Computed values

- RhPt5 (110) (P4/mmm), 3.9 Å thick film: r2SCAN meta-GGA mean nearest-neighbour distance 2.671 Å, distance between the top and bottom atomic planes of the slab 1.909 Å, smallest interatomic separation 2.587 Å
- AuPd2InSn2, (10-10) slab, film thickness ~12 Å, plane indexed on the ordered lattice, Cu replacing the outermost Sn atoms: DFT (PBEsol) mean nearest-neighbour distance 2.670 Å, thickness between the outermost atoms 9.480 Å, distance from a substituted site to the nearest host atom in the film 2.591 Å
- Zn3Al2Te6 (R3), neutral Zn vacancy, 33-atom supercell, referenced to the pure elements: HSE06 hybrid DFT (remark: doubtful: it includes the strain energy of another functional's geometry) E_f 1.9 eV
- Cd5ZnSe6 (P1), Au substituting for Cd (site 1 of 5), 1 in 10: DFT (PBEsol) computed HOMO-LUMO gap 0.000 eV
- HfTa3V4C8 (Pm), Mo on the vanadium site (site 2 of 4), 1 out of 8: r2SCAN meta-GGA near-Fermi-level density of states (DOS, window half-width ≈ 0.4 eV) 0.407 states/eV per atom
- Al2Si2O7 (P21/c), neutral O vacancy (site 3 of 4), 44-atom supercell, referenced to the pure elements: DFT-LDA (remark: doubtful: it includes the strain energy of another functional's geometry) E_f 5.7 eV
- FrLuSe2 (R-3m), (11-20) surface, 4.1 Å film: r2SCAN meta-GGA surface energy σ 0.3 J/m^2
- Sc6Au5Ag (010) (Cmmm), 14.3 Å thick film: r2SCAN meta-GGA near-Fermi-level density of states (DOS, window half-width ≈ 0.2 eV) 0.806 states/eV per atom
- CaCr2B6 (Immm), neutral Cr vacancy, cell size N_atoms = 27: BEEF-vdW near-Fermi-level density of states (DOS, window half-width ≈ 0.4 eV) 0.357 states/eV per atom
- Ga2Al3As5 (C2), neutral Al vacancy (site 1 of 2), 40-atom cell: r2SCAN+D3(BJ)-ATM M_tot per cell 3 μB, maximum local spin moment 0.318 μB
- Hf3S5Te (P31m), neutral Hf vacancy, cell size N_atoms = 54: DD-RSH-CAM (remark: doubtful: the cell, or its vacuum, may be too small for this result) computed largest energy gap near the Fermi level 0.982 eV, M_tot per cell 2 μB, maximum local spin moment 0.734 μB
- Hf3ZrBi2P2 (P3m1): r2SCAN meta-GGA near-Fermi-level density of states (DOS, window half-width ≈ 0.2 eV) 0.256 states/eV per atom
- Mo5Sb4 (I4/m), Sn substituting for Sb, 1 in 12: r2SCAN+rVV10+SOC near-Fermi-level density of states (DOS, window half-width ≈ 0.4 eV) 0.560 states/eV per atom
- MgLaSb2 (P4/nmm), neutral Mg vacancy, cell size N_atoms = 32: HSEsol near-Fermi-level density of states (DOS, window half-width ≈ 0.4 eV) 0.296 states/eV per atom
- VCr2Mn (F-43m), neutral Mn vacancy, 32-atom supercell, referenced to the pure elements: r2SCAN meta-GGA (remark: doubtful) E_f 3.7 eV
- BeCd3S2Te2 (11-20) (R3m), 10.5 Å thick film: r2SCAN meta-GGA electron affinity 3.9 eV
- Cd2Zn4SeTe5 (P3m1), neutral Te self-interstitial, 36-atom supercell, referenced to the pure elements: PET-OMat-S (machine-learned potential) (remark: doubtful) E_f 1.8 eV
- CaLa2P (R-3m): rMS-RPBEl computed band gap E_g 0.0 eV
- KInH (R-3m): DFT (PBEsol) K_0 20 GPa
- Zr2InC (R-3m), neutral Zr-on-In antisite defect, 52-atom supercell, referenced to the pure elements: PET-OMat-S (machine-learned potential) E_f 1.3 eV
- HfTaSi2C4 (P3m1), (11-20) surface, 8.1 Å film: HSE06 hybrid DFT near-Fermi-level density of states (DOS, window half-width ≈ 0.2 eV) 0.077 states/eV per atom
- Ba2CuZn (P63/mmc), Fe on the Cu site, 1 out of 8: r2SCAN+rVV10 (remark: doubtful) spin polarisation of the electronic states near the Fermi level 2.65 %, M_tot per cell 3.155 μB
- PuGe3 (111) (Pm-3m), 4.8 Å thick film: r2SCAN meta-GGA (remark: not the ground state) net magnetic moment μ 1.4 μ_B/atom
- Rb6Zr3S2F16 (P1), close pair: r2SCANh (remark: doubtful: it includes the strain energy of another functional's geometry) E(pair) − E(isolated defects) -2.871 eV